Simulation summary

Calculations on vanadium(IV) selenide (Pnma) (using the HfSe2 cell parameters) with HSE06 yield a net spin moment of 0.85 μB/atom. With PBEsol, we obtain for Na3Li3TePo2 (Imm2) ([001] axis strained uniaxially by +0.75%) a total energy per atom referenced to zero strain of 0.141 meV per atom and a σ_uniaxial (tensile > 0) of 0.209 GPa. With LDA, we obtain for zinc carbodiimide (I-4m2) a B0 of 100 GPa. With MACE-MPA-0 (machine-learned potential), we obtain for Y2NiN2 (I4/mmm) a mean atomic volume of 14.4 Å^3/atom. Calculations on Mg3RhAl3Si2 (P-62m) with LDA yield a D(E) averaged from about 0.2 eV below to about 0.2 eV above EF of 0.377 states/eV per atom. With vdW-DF3-opt1, we obtain for C3BrN (P2_1/m) (remark: doubtful: it relaxed to a cell whose proportions differ from the given one's by over 8%) a frequency of the lowest Γ-point optical mode (negative values denote imaginary frequencies) of 41.70 cm⁻¹. With revPBE0, we obtain for KNaAl2Po3Te (C2) a theoretical energy band gap of 2.56 eV. With r2SCAN, we obtain for Hg4MgZnSeTe5 (Cm) an avg. distance from Zn to its 4 NNs of 2.682 Å and an avg. distance from Mg to its 4 NNs of 2.733 Å. With HSEsol, we obtain for HfRuIrAl (F-43m) a theoretical energy band gap of 0.59 eV. With LAK, we obtain for AuAl (P6_3/mmc) (using the AuSn cell parameters) a theoretical energy band gap of 0.00 eV. Experimentally, unstrained AuAl (monoclinic B31, P21/m) has a band gap of 0 eV (metallic, no gap). Calculations on ordered W0.5Mo0.5GeSi (Amm2) with OFR2 yield an enthalpy of formation of -0.17 eV atom⁻¹. With HSE06, we obtain for GaAl5P3As3 (Pmm2) (using the GaAl5P3Sb3 cell parameters) a theoretical minimum vertical band gap of 1.966 eV.